Simulation summary

Within DFT (r2SCAN), permanganate of potash (Pnma, #62) is found to have a splitting of the top two valence bands of 0.00 eV. AuGeRbS3 (C2/m, #12) was studied in r²SCAN+rVV10, where its splitting of the top two valence bands equals 0.08 eV.